Compound; Symmetry; Case; Theory; Result
Sc3GaO (scandium gallium oxide); Pm-3m; -; vdW-DF3-opt2; electronic density of states near the Fermi level (within about 0.2 eV) 0.592 states/eV per atom
CuAu-type IrNb; -; -; OFR2; "electronic density of states near the Fermi level (within about 0.2 eV) 0.799 states/eV per atom; average electron speed at the Fermi level 6.234 10⁵ m/s"
intermetallic Ba2AuCuAl6; R-3m; -; HSE06 hybrid DFT; electronic density of states near the Fermi level (within about 0.2 eV) 0.289 states/eV per atom
intermetallic RhIn2; P4/mmm; -; WC; "electronic density of states near the Fermi level (within about 0.2 eV) 0.506 states/eV per atom; average electron speed at the Fermi level 6.985 10⁵ m/s"
Ti4C (titanium carbide); I4_1/amd; -; HSE06 hybrid DFT; electronic density of states near the Fermi level (within about 0.2 eV) 0.722 states/eV per atom
trinickel silicide (Ni3Si); I4/mmm; fixed Ni3Ge cell; DFT (PBEsol); "electronic density of states near the Fermi level (within about 0.2 eV) 0.711 states/eV per atom; average electron speed at the Fermi level 3.337 10⁵ m/s; max. atomic spin moment m_s 0.000 μB; isotropically averaged Drude plasma energy 5.055 eV; in-plane Drude plasma frequency 4.194 eV; unscreened plasma frequency along c 6.440 eV"
B27 titanium monosilicide; -; biaxially strained by -1% in the (001) plane; DFT-LDA; electronic density of states near the Fermi level (within about 0.2 eV) 0.317 states/eV per atom
Ni6TaSb; Cmmm; -; DFT (PBEsol); "electronic density of states near the Fermi level (within about 0.2 eV) 0.530 states/eV per atom; modulus of rigidity (Hill average) 81.97 GPa; Hill-averaged Young's modulus 218.6 GPa; Poisson's ratio (Hill) 0.333; longitudinal wave speed c_L in a polycrystal 5.409 km s⁻¹; aggregate shear-wave velocity V_S 2.705 km s⁻¹"